formula  space group  method  result
Al4In3GaN8  Cm  r2SCAN  average nearest-neighbor distance around Ga (CN = 4) 1.961 Å; average nearest-neighbor distance around In (CN = 4) 2.109 Å
In₇GaS₈  Cm, #8  rev-vdW-DF2  average nearest-neighbor distance around Ga (CN = 4) 2.461 Å; average nearest-neighbor distance around In (CN = 4) 2.599 Å
Rb₄Al₃InGa₂  Imm2, #44  HSE06  average nearest-neighbor distance around Ga (CN = 4) 2.820 Å
In₃GaBP₂As₃  C2, #5  r2SCAN  average nearest-neighbor distance around Ga (CN = 4) 2.502 Å; average nearest-neighbor distance around B (CN = 4) 2.149 Å
Mg4AlGa3S10  Cm  r2SCAN+D3(BJ)  average nearest-neighbor distance around Ga (CN = 4) 2.303 Å; average nearest-neighbor distance around Al (CN = 4) 2.278 Å
AlGaSe2  Cm  r2SCAN+D3(BJ)  average nearest-neighbor distance around Ga (CN = 4) 2.486 Å; average nearest-neighbor distance around Al (CN = 4) 2.436 Å
In₆AlGa₃P₄As₆  Pm, #6  HSE06  average nearest-neighbor distance around Ga (CN = 4) 2.490 Å; average nearest-neighbor distance around Al (CN = 4) 2.469 Å
Al₄GaB₅P₈As₂  Cm, #8  r2SCAN  average nearest-neighbor distance around Ga (CN = 4) 2.290 Å; average nearest-neighbor distance around B (CN = 4) 2.103 Å
Ga4Al2AsSb5  C2  HSE06  average nearest-neighbor distance around Ga (CN = 4) 2.633 Å
AlGaGe₂Se₂  P2/m, #10  r2SCAN+D3(BJ)  average nearest-neighbor distance around Ga (CN = 4) 2.479 Å; average nearest-neighbor distance around Al (CN = 4) 2.453 Å
La₂Pt₂Ga₃Ge₃  C2, #5  r2SCAN  average nearest-neighbor distance around Ga (CN = 4) 2.605 Å; average nearest-neighbor distance around Ge (CN = 4) 2.585 Å
In₂GaAlP₂As₂  C2, #5  HSE06  average nearest-neighbor distance around Ga (CN = 4) 2.419 Å; average nearest-neighbor distance around In (CN = 4) 2.590 Å
Ag4AlGaB2S8  C2  HSE06  average nearest-neighbor distance around Ga (CN = 4) 2.294 Å; average nearest-neighbor distance around Al (CN = 4) 2.266 Å